Simulation summary

Task: estimate the HSE06 result for a (110) film of W2Mo3 (about 9 Å thick, with Co for the outermost Mo) (remark: doubtful: the result may owe much to the strain of another method's geometry).
Answer: density of states within about 0.2 eV of the Fermi level 0.475 states/eV per atom, spin polarisation near the Fermi level 3.83 % and largest spin moment on one atom 1.990 μB

Task: estimate the PBEsol result for Y2Co3Al [R-3m].
Answer: density 6.879 g/cm³, mean distance to the nearest neighbour 2.576 Å, lattice constant a 5.250 Å, lattice constant c 11.58 Å and mean distance from Co to its 12 nearest neighbours 2.759 Å

Q: What does HSE06 give for a film, in (101) orientation, of Pt2Hf (about 13 Å thick ({301} on the underlying tetragonal axes))?
A: The work function is 4.70 eV.

Q: What does r2SCAN give for W9Sn2Pt16 [Immm] (close pair)?
A: The shortest distance between the two Sn atoms is 2.936 Å.

Task: estimate the HISS result for a (100) slab of CuBaPS4 [I-4] (6.8 Å film).
Answer: computed smallest direct gap 4.163 eV

Q: What does r2SCAN give for ThCr2Si2-type Co2SrSi2?
A: The density of states within about 0.2 eV of the Fermi level is 0.339 states/eV per atom.

Q: What does HSE06 give for a (110) slab of Co7Rh3 [Amm2] (3.9 Å film)?
A: The density of states within about 0.2 eV of the Fermi level is 0.261 states/eV per atom, the spin polarisation near the Fermi level is 13.35 % and the largest spin moment on one atom is 2.352 μB.

Q: What does r²SCAN+rVV10 give for Co_Cr in CrNaSe2 [P-3m1] (1 in 9)?
A: The net spin moment of the cell is 24 μB and the largest spin moment on one atom is 3.058 μB.

Q: What does PBEsol+DMFT give for Cu2PtCo [P4mm]?
A: The largest lasting moment of a d shell in the paramagnet is 1.366 μB, the largest instantaneous moment of a d shell is 1.772 μB and the mass enhancement of the quasiparticles is 3.845.

Task: estimate the r2SCAN result for Al_Ti in TiCu2Ag2S4 [I-42m] (1 in 4) (remark: doubtful: the moment doesn't fit the electron count, so bands are partly filled on this k-mesh).
Answer: net spin moment of the cell 0.877 μB and largest spin moment on one atom 0.093 μB

Task: estimate the r2SCAN result for a (100) slab of Zn4MgS4Se [Imm2] (5.8 Å film).
Answer: electron affinity 3.30 eV

Task: estimate the rev-vdW-DF2 result for W3NbS8 [R-3m].
Answer: formation energy -0.81 eV/atom